First-principles data

NbTaTi2C4 [No. 10] by r²SCAN → heat of formation -0.87 eV atom⁻¹
Ba2RhZn [R3m] by r2SCAN+rVV10 (remark: metallic, and in good metals electrons carry most of the heat) → K/μ 3.53, speed of sound (longitudinal) 2.26 km/s, shear-wave speed cs 1.03 km/s, average sound velocity 1.16 km/s, Debye temperature θD 105 K, minimum phonon thermal conductivity 0.22 W m⁻¹ K⁻¹
MgCrF5 [Immm] by r2SCAN+U shifted to the HSE06 gap → threshold energy for direct absorption of 1 per micrometer 6.86 eV, calculated absorption threshold measured from the band-gap energy 1.32 eV, threshold energy for direct absorption of 10 per micrometer 6.94 eV, absorption coefficient at 589 nm from direct transitions 0.00 per μm, ideal solar cell efficiency for a 0.5 μm thick absorber with direct absorption only 0.0 %
Ag2PtIrLa4 [No. 10] by r²SCAN → width of the hyperbolic region 0.00 eV, mean imaginary dielectric constant ε₂ due to interband transitions at wavelengths of 800 to 2500 nm 38
BaAgIn2Ge [Imm2] by r²SCAN → plasma energy 3.75 eV, r.m.s. Fermi speed 7.33 ×10⁵ m/s, λ × ρ0 27.2 ×10⁻¹⁶ Ω m², minimum plasma frequency 2.76 eV, Drude plasma energy (maximum over directions) 4.56 eV, ρ0λ along the best axis 18.5 ×10⁻¹⁶ Ω m²
LaWN3 [Ama2] by r²SCAN → heat of formation -1.19 eV atom⁻¹
Au2CuLi [No. 123] by r²SCAN → absorption cross section per unit volume of a small sphere in water from 400 to 700 nm 25 μm²/μm³, absorption cross section per unit volume of a small sphere in water from 700 to 1350 nm 1.4 μm²/μm³
PtY2CaO6 [No. 14] by r2SCAN shifted to the HSE06 gap → threshold energy for direct absorption of 1 per micrometer 4.13 eV, calculated absorption threshold measured from the band-gap energy 0.16 eV, threshold energy for direct absorption of 10 per micrometer 4.68 eV, absorption coefficient at 589 nm from direct transitions 0.00 per μm, ideal solar cell efficiency for a 0.5 μm thick absorber with direct absorption only 0.0 %
GaZn2NiSc4 [No. 166] by r²SCAN → K0 91 GPa
AuCuBa2 [No. 26] by r²SCAN → PDOS(EF) of barium 5d orbitals per eV per atom of Ba 0.81, PDOS(EF) of copper 3d orbitals per eV per atom of Cu 0.049, PDOS(EF) of gold 5d orbitals per eV per atom of Au 0.040
CuMnGaSe3 [Cm] by r2SCAN shifted to the HSE06 gap → calculated absorption threshold measured from the band-gap energy 0.12 eV, threshold energy for direct absorption of 10 per micrometer 2.43 eV, absorption coefficient at 589 nm from direct transitions 5.6 per μm, ideal solar cell efficiency for a 0.5 μm thick absorber with direct absorption only 28.0 %
SnRh2La [No. 59] by r²SCAN → width of the hyperbolic region 0.05 eV, mean imaginary dielectric constant ε₂ due to interband transitions at wavelengths of 800 to 2500 nm 35
La6Si2BiTe3 [No. 12] by r2SCAN+rVV10 → reflectance dip wavelength 630 nm, reflectance at the dip 31 %
ZrCa3Si2O9 [No. 14] by r2SCAN shifted to the HSE06 gap → refractive index for 589 nm light polarised parallel to the b-axis 1.74, principal refractive index at 589 nm (axis inclined 23° to c) 1.75, index of refraction at 589 nm along a principal axis tilted 22° from a 1.77; vs measured: refractive index = 1.67 (baghdadite, single crystal, at 589 nm, greatest principal value, natural, about 11% Ti on Zr site)
Zn6RuMg2 [No. 12] by r²SCAN → Ru 4d PDOS per atom integrated over occupied states 8.2, band center ε_4d − EF of occupied Ru states -1.91 eV, Zn 3d PDOS per atom integrated over occupied states 10, band center ε_3d − EF of occupied Zn states -7.72 eV
FeIr2Al4 [R-3m] by r²SCAN → logarithmic derivative of the magnetic moment with respect to volume 1.07, bulk modulus B 172 GPa
PbNi3P4O14 [No. 14] by r2SCAN+U → logarithmic derivative of the magnetic moment with respect to volume 0.00, bulk modulus B 105 GPa
Ga2FeTa3Hf3 [No. 189] by r²SCAN → minimum tantalum–iron bond distance d_min 2.47 Å, minimum hafnium–gallium bond distance d_min 2.81 Å
zircon-type VGdO4 by r²SCAN → electric field gradient (EFG) Vzz at gadolinium nuclei 5.99 ×10²¹ V/m², EFG asymmetry (Gd) 0.00, magnitude of the Gd quadrupole coupling constant 184 MHz, maximum gadolinium nuclear quadrupole resonance (NQR) frequency 92.0 MHz, electric field gradient (EFG) Vzz at vanadium nuclei -4.09 ×10²¹ V/m², EFG asymmetry (V) 0.00
Ga2AgMg2 [No. 127] by r²SCAN → modulus of rigidity 27.0 GPa, Young modulus 71.2 GPa, Poisson's ratio 0.32, mass per unit volume 5.23 g/cm^3, bulk modulus B 64.3 GPa, A^U 0.66
C12H9ClN2O [No. 2] by r2SCAN+rVV10 → hole effective mass mh* at 9° to the [1−11] axis 2.2 mₑ, hole effective mass mh* at 22° to the [011] axis 7.2 mₑ, hole effective mass at 17° from the a* axis 29 mₑ
Rh5Hf2P [No. 55] by r²SCAN → density of states at the Fermi energy including spin-orbit interaction 0.06 per eV per atom, atomisation energy per atom including spin-orbit effects 6.16 eV atom⁻¹
Ga2Mn2YC [No. 123] by r²SCAN → net magnetization 0.00 μB/atom
Pd5MgP [No. 123] by r²SCAN → imaginary dielectric function ε2 (interband only) at 3 eV 13, imaginary dielectric function ε2 (interband only) at 5 eV 4.4
RhSr2LiO6 [No. 225] by r²SCAN → cell volume per atom 12.0 A^3/atom
RhTa8 [No. 139] by r²SCAN → heat of formation -0.17 eV atom⁻¹
NpCdSr2O6 [No. 14] by r²SCAN → heat of formation -2.88 eV atom⁻¹
TlTe2O6 [No. 227] by r²SCAN → plasma energy 1.40 eV, r.m.s. Fermi speed 6.07 ×10⁵ m/s, λ × ρ0 160 ×10⁻¹⁶ Ω m²
Cd2CN2F2 [No. 12] by HSE06 → calculated energy band gap 3.47 eV
Fe2Sr2As2N [No. 12] by r²SCAN → electron effective mass at 16° from the normal to the ab plane 0.83 mₑ, electron effective mass me* along the b direction 1.2 mₑ, electron effective mass me* at 16° from a 3.7 mₑ
PtPd4Zr2 [No. 12] by r²SCAN → Zr 4d PDOS per atom integrated over occupied states 2.9, band center ε_4d − EF of occupied Zr states -2.78 eV, Pd 4d PDOS per atom integrated over occupied states 9.2, band center ε_4d − EF of occupied Pd states -3.06 eV, Pt 5d PDOS per atom integrated over occupied states 9.0, band center ε_5d − EF of occupied Pt states -3.61 eV
Cu2La [No. 191] by r²SCAN → PDOS(EF) of lanthanum 5d orbitals per eV per atom of La 0.95, PDOS(EF) of lanthanum 4f orbitals per eV per atom of La 0.11, PDOS(EF) of copper 3d orbitals per eV per atom of Cu 0.063